Calculated properties

We ran DFT (r2SCAN) on an O atom (bonded to 3 Ga; 2.65 Å from the defect) at an O vacancy holding one H (charge -1; as H on metal; the missing O was bonded to 1 In, 1 Ga and 2 Zn; nearest metals Zn at 1.9 Å, Zn at 2.0 Å, Ga at 2.0 Å, In at 2.2 Å and Zn at 2.8 Å) in amorphous In-Ga-Zn-O (In:Ga:Zn = 1:3:6) (remark: such values missed their lab check; a learned potential made the glass; it may ionize in a larger cell; metals trap two of the electrons, and in HSE06 such forms are almost never as stable as charge +1) and found that its quadrupole coupling C_Q of ¹⁷O is 4.77 MHz and its field-gradient asymmetry η is 0.70. We ran rev-vdW-DF2//r2SCAN+rVV10 on the reaction O-TiCl3* + H2O → O-TiCl2(OH)* + HCl (co-reactant's ligand exchange; following O-H* + TiCl4 → O-TiCl3* + HCl; the grafted Ti is bonded to two O and one OH of the surface) on hydroxylated m-ZrO2(001) slab carrying 7.5 bridging OH groups per square nanometre (in-plane supercell area of 1.07 nm²) (remark: not checked against measurements) and found that its adsorption energy before reaction (negative if bound) is -1.14 eV, its reaction energy (from the separated reactants to the separated products) is 0.36 eV, its reaction energy (from the separated reactants to the separated products, at the best site found) is -0.03 eV, its reaction energy (from the separated reactants to the adsorbed products, before desorption) is -0.21 eV and its desorption energy of the gaseous product is 0.58 eV. We ran r2SCAN+rVV10 on wurtzite-structure GaN with 33.3% of its cation sites occupied by Gd (+1% biaxially strained (0001) film, disorder represented by a single Ga32Gd16N48 SQS, concerted polarization flip through the flat-layered hexagonal structure) (remark: 4f levels left out) and found that its volume per cation site (at the transition state) is 26.61 Å³, its c/a ratio (at the transition state) is 1.512 and its calculated band gap (at the transition state) is 1.54 eV. When a bilayer of α-In2Se3-type In2S3 (fourfold side down) on α-In2Se3-type In2S3 (fourfold side up) in AcBbA BcCaB stacking (at -2% biaxial strain, sites lettered from the bottom, anions in capitals) is calculated with HSE06 on r2SCAN+rVV10 geometries (remark: not checked against measurements; a layer's own planes slip at some shifts, so it may keep its form only by symmetry), the mean electrostatic potential at the upper layer's atoms minus the lower's is 10.0 mV. When InAs [F-43m, No. 216] ((111)[-1-12] shear loading, all other σij = 0) is calculated with RPBE (remark: not checked against measurements), the engineering shear strain at the peak stress is 31.5 %. We ran DFT (r2SCAN) on Au at the Σ13 (510)[001] symmetric tilt grain boundary in bcc Mo (one solute atom per 0.76 nm²) (remark: only its sign was checked against measurements) and found that its Rice-Wang change in the work of separation per solute atom (negative if embrittling) (solute at its most stable site on either fracture surface) is -1.36 eV and its change in the work of separation per area (solute at its most stable site on either fracture surface) is -0.29 J/m². We ran HSE06 on r2SCAN geometries on an O atom (bonded to 2 Ga; to 3 Ga without the defect; 3.16 Å from the defect) at interstitial H (charge -1; as a hydroxyl; nearest metals Ga at 2.4 Å, Ga at 2.4 Å, Ga at 2.9 Å, Ga at 3.3 Å and Ga at 3.4 Å) in amorphous Ga2O3 (remark: such values missed their lab check; a learned potential made the glass; metals trap two of the electrons; includes a lasting rearrangement of the glass; the sign means little, as η is near 1) and found that its quadrupole coupling C_Q of ¹⁷O is -5.37 MHz. When gaseous ReOF2 (name: difluorooxorhenium) is calculated with G0W0@ωB97X-D3(BJ)//ωB97X-D3(BJ) (remark: not checked against measurements), the binding energy of occupied level 1 (counted from the highest, with levels of like energy grouped) is 9.3 eV, the binding energy of occupied level 2 (counted from the highest, with levels of like energy grouped) is 9.8 eV, the binding energy of occupied level 3 (counted from the highest, with levels of like energy grouped) is 9.9 eV, the binding energy of occupied level 4 (counted from the highest, with levels of like energy grouped) is 14.3 eV, the binding energy of occupied level 5 (counted from the highest, with levels of like energy grouped) is 14.8 eV and the binding energy of occupied level 6 (counted from the highest, with levels of like energy grouped) is 14.9 eV. When B-site Au in Al7BN8 [Cm, No. 8] (ordered phase of the alloy) is calculated with hybrid DFT (HSE06) (remark: a lower state may be missing), the highest stable charge is 1 e. When gaseous Co(CO)(NO)(OH2) (name: aqua(carbonyl)(nitrosyl)cobalt) is calculated with binary-encounter-Bethe (BEB) theory on G0W0 levels//ωB97X-D3(BJ) (remark: not checked against measurements; spin-contaminated), the electron-impact ionization rate coefficient (Maxwellian electrons, kT = 2 eV) is 7e-16 m³/s, the electron-impact ionization rate coefficient (Maxwellian electrons, kT = 3 eV) is 3.9e-15 m³/s, the electron-impact ionization rate coefficient (Maxwellian electrons, kT = 5 eV) is 1.9e-14 m³/s and the electron-impact ionization rate coefficient (Maxwellian electrons, kT = 10 eV) is 8.9e-14 m³/s. We ran r2SCAN+rVV10 on Be-Ti co-doped h-BN-like GaN (4.17% Be, 4.17% Ti of cation sites), constrained to be planar (zero stress, one Ga44Be2Ti2N48 special quasirandom structure (SQS)) (remark: the same calculation in HSE06 missed its lab check) and found that its calculated band gap (counting any defect levels) is 2.03 eV. We ran rev-vdW-DF2//r2SCAN+rVV10 on the reaction PH3(g) → PH2* + H* (dissociative adsorption; PH2 goes to the Al atom and H to the N atom) at two bonded surface atoms (bare Al and bare N) on AlN(10-10) (clean surface) (in-plane supercell area of 1.23 nm²) (remark: r2SCAN+rVV10 missed its lab check on barriers) and found that its activation barrier (from the adsorbed state) is 0.83 eV, its transition-state energy (relative to the separated reactants) is -0.25 eV and its reverse barrier is 2.07 eV. When a Zn atom (bonded to 4 O; 3.79 Å from the defect) at an O vacancy holding two H (charge +2; as one H on metal and a hydroxyl; the missing O was bonded to 1 In and 2 Ga; nearest metals Ga at 1.9 Å, In at 2.1 Å, Ga at 2.5 Å, In at 3.1 Å and Ga at 3.5 Å) in amorphous In-Ga-Zn-O (In:Ga:Zn = 2:3:1) is calculated with DFT (r2SCAN) (remark: not checked against measurements; a learned potential made the glass; without the cell's charged background, about 0.2 eV higher per unit of positive charge; with the core hole its sign may differ), the initial-state Zn 1s binding-energy shift (relative to its element's mean in the defect-free film) is -0.10 eV and the initial-state Zn 1s binding-energy shift (relative to the same atom without the defect) is 0.07 eV. When a pair made of the F interstitial and In-site Mo in c-In2O3 (charge +1, spin 1/2, on the In site with 6 O at a mean 2.19 Å, about C1 symmetry, nucleus: Mo with 6 O at 1.85 to 2.18 Å and 1 F at 2.07 Å, part of the defect and with the most spin) is calculated with PBEsol on HSE06 geometries, the net spin on the atom (in its Voronoi cell) is 0.723 electrons. We ran BEEF-vdW on rescaled rev-vdW-DF2 geometries on the CoAl(110) slab with one Rh atom substituted at the Al site 4.1 Å below its Al/Co-terminated surface (remark: the same calculation in rev-vdW-DF2 missed its lab check on pure metals) and found that its substitution energy (Rh taken from solid Rh, Al returned to solid Al) is 2.18 eV. We ran HSE06 on r2SCAN geometries on a Zn atom (bonded to 4 O; 2.37 Å from the defect) at interstitial H (charge +1; as a hydroxyl; nearest metals Zn at 2.4 Å, Zn at 2.4 Å, Zn at 2.5 Å, Zn at 2.6 Å and In at 2.8 Å) in non-crystalline In-Zn oxide of metal composition In:Zn = 1:2 (remark: such values missed their lab check; a learned potential made the glass; the sign means little, as η is near 1) and found that its quadrupole coupling C_Q of ⁶⁷Zn is -19.2 MHz. We ran DFT (r2SCAN) on Mn diffusion along the Σ19 (331)[1-10] symmetric tilt grain boundary in fcc Cu (remark: this method missed its lab check) and found that its activation energy including any defect formation (along [1-10]) is 1.23 eV, its activation energy including any defect formation (along [11-6]) is 1.45 eV, its activation energy in the easiest direction minus the bulk's is -0.66 eV and its activation energy in the easiest direction minus the bulk's, plus the segregation energy is -0.88 eV. We ran HSE06 on r2SCAN+rVV10 geometries on (Mg, Ge)-codoped w-AlN with Mg on 8.33% and Ge on 8.33% of cation sites (no applied stress, one quasirandom Al40Mg4Ge4N48 supercell, single-domain homogeneous reversal by way of the h-BN-type structure) and found that its calculated band gap (at the transition state) is 3.65 eV. When a ferroelectric Pca2_1 Hf0.5Zr0.5O2(111) film sandwiched between Ru(0001) electrodes under short-circuit conditions (6 cation planes thick, ordered alloy, hcp Ru strained to fit the film, abrupt single-domain model, polarization counted from cubic fluorite, polarized from bottom to top, with one added O atom just under cation plane 6 from the bottom (by its place in the cubic fluorite), one per 45 Å², neutral cell) is calculated with PBEsol on r2SCAN+rVV10 geometries (remark: not checked against measurements; the added atom left the layer that it was put in), the formation energy of the added O (relative to O2 at 0 K, uncorrected) is -3.06 eV. We ran rev-vdW-DF2 on RuCl4* on RuAl(100) (Al-terminated) with 5.6 Cl per nm² pre-adsorbed (in-plane cell area 1.07 nm²) (remark: the search may have missed a lower arrangement of the layer) and found that its shortest bond from adsorbate Ru to surface Al is 2.77 Å, its shortest bond from adsorbate Cl to surface Al is 2.24 Å and its longest Ru-Cl bond length within the adsorbate is 2.39 Å. When H2 on Ru(0001) + 1.9 Me-amd/nm² precoverage (1.59 nm² cell, Me-amd: N,N'-dimethylacetamidinate) is calculated with rev-vdW-DF2 (remark: this method missed its lab check on clean surfaces), the adsorption energy (negative if bound) is -0.48 eV. When the product complex of the gas-phase ligand exchange Ir(acac)(cod) + AlCl3 → Ir(cod)Cl + Al(acac)Cl2 (singlet; acac: acetylacetonate, cod: 1,5-cyclooctadiene) is calculated with PW6B95-D3(BJ)//ωB97X-D3(BJ) (remark: not checked against measurements), the enthalpy at 298 K relative to the separated reactants is -198.6 kJ/mol. We ran HSE06-D3(BJ)//r2SCAN+rVV10 on the etch step (*O)SiF3 + HF(g) + H2O(g) → *OH + H2O(g) + SiF4(g) (HF breaking the last Si-O back bond, with H2O as the proton's relay; once the site has reacted with 2 HF) on α-cristobalite SiO2(101) surface with 4.9 NH2 groups per nm² (simulation cell of 1.63 nm²) (remark: the surface is metastable, as it has a lower form) and found that its calculated gap of the thin slab with its surface states (before the step) is 6.13 eV, its highest occupied level of the slab (before the step, relative to vacuum) is -6.96 eV, its lowest unoccupied level of the slab (before the step, relative to vacuum) is -0.83 eV, its calculated gap of the thin slab with its surface states (after the step, with any gaseous product gone) is 5.81 eV, its highest occupied level of the slab (after the step, with any gaseous product gone, relative to vacuum) is -6.48 eV and its lowest unoccupied level of the slab (after the step, with any gaseous product gone, relative to vacuum) is -0.68 eV. We ran PBEsol ΔSCF on r2SCAN+rVV10 geometries on a C atom (bonded to H and 2 C; one of 3 alike) of intact adsorbed NiCp2 on uncovered (111) face of CoSi2 with a terminal silicon–cobalt–silicon trilayer (θ = 0.91 nm⁻²) (remark: its lab check passed, but had no case like this; partly dissociated, with a bond stretched by over 18%) and found that its core-level C 1s binding energy (from the Fermi level, calibrated to one measured line) is 283.83 eV. When an O atom (bonded to 2 In and 1 Ga at 1.86 to 2.20 Å) in amorphous In-Ga-Zn-O (In:Ga:Zn = 3:2:1) (melt-quench model no. 5, without defects) is calculated with HSE06 on r2SCAN geometries (remark: such values missed their lab check; a learned potential made the glass), the quadrupole coupling C_Q of ¹⁷O is 4.60 MHz. When the etch step *Ga + *NH2 + HF(g) → *Ga-F + NH3(g) (HF turning NH2 into NH3; once the site has reacted with 1 HF) on (10-10) face of GaN with one F adsorbed on each topmost Ga site and one H on each topmost N site (simulation cell of 0.99 nm²) is calculated with RPBE//r2SCAN+rVV10 (remark: not checked against measurements; a better way to the gas may need less; includes a rearrangement after desorption), the desorption energy of the gaseous product is -0.26 eV. When an ordered monolayer of the aminosilane C16H37NSi (O-H* + R-SiMe2(NMe2) → O-SiMe2R* + HNMe2, R = dodecyl) on 4H-SiC(0001) slab whose top Si atoms each carry one OH (packing density 3.05 molecules/nm², 1 per supercell) is calculated with rev-vdW-DF2 (remark: not checked against measurements; on the hexagonally stacked one of this polytype's two terraces; the reference surface relaxed to a lower form), the reaction energy per molecule (from the uncoated surface and the gas, negative if favourable) is -0.87 eV and the reaction energy per area (from the uncoated surface and the gas, negative if favourable) is -2.6 eV/nm². When a pair made of Hf-site Y and O-site F in monoclinic HfO2 [P21/c, No. 14] (charge +1, spin 1/2, on the O site with 3 Hf at a mean 2.08 Å, about C1 symmetry, nucleus: O with 3 Hf at 2.06 to 2.17 Å, 2.51 Å from the atom with the most spin) is calculated with r2SCAN on HSE06 geometries, the quadrupole coupling eQVzz/h of ¹⁷O is -3.27 MHz and the net spin on the atom (in its Voronoi cell) is 0.204 electrons. We ran hybrid DFT (HSE06) on substitutional Ru in diamond-cubic Ge (remark: an unsure finite-size correction; unreliable, as a larger cell changes the relaxation energy greatly; this method missed its lab check on levels) and found that its relaxation energy (hole capture at charge -1) is 0.22 eV. We ran r2SCAN+rVV10 on the band of the Zn-O stretch of O bonded to Ga, In and Zn (mixed with the In-O stretch of O bonded to Ga, In and Zn; skeletal bend at Ga bonded to five O; one mode per cell) at the reacting site after the step O-H* + ZnEt2 → O-ZnEt* + C2H6 on amorphous InGaZnO4 with 6.9 OH per nm² (1.2 nm² cell) (remark: one small patch, and a learned potential made the glass; the product may have lower forms) and found that its mean length of the stretching bonds is 1.874 Å. When the TS of the protolysis Si(OCH3)4(g) + CH3CH2OH(g) → Si(OCH2CH3)(OCH3)3(g) + CH3OH(g) (singlet-state reaction) is calculated with ωB97X-D3(BJ), the H-O distance (forming bond) is 1.29 Å and the H-O Mayer bond order (forming bond) is 0.36. We ran HSE06 on r2SCAN geometries on an O atom (bonded to 2 In and 2 Ga; 2.46 Å from the defect) at an O vacancy holding one H (charge -1; as H on metal; the missing O was bonded to 1 In and 2 Ga; nearest metals Ga at 1.6 Å, In at 1.7 Å, Ga at 2.1 Å, Ga at 3.2 Å and Ga at 3.8 Å) in non-crystalline In-Ga oxide of metal composition In:Ga = 1:2 (remark: such values missed their lab check; a learned potential made the glass; metals trap two of the electrons, and in HSE06 such forms are almost never as stable as charge +1) and found that its quadrupole coupling C_Q of ¹⁷O is -2.77 MHz.